Computed values

| formula | symmetry | theory | offset of the lowest direct gap above the band gap, calculated with the optimally tuned hybrid [eV] | short-range HFX fraction α$_{SR}$ (tuned) [%] | second central moment of the Wannier function used in the tuning procedure [Å²] |
|---|---|---|---|---|---|
| Li$_2$Ca$_4$O$_5$ | #164 | an optimally tuned hybrid (PBE-based) | 0.43 | 29.7 | 1.15 |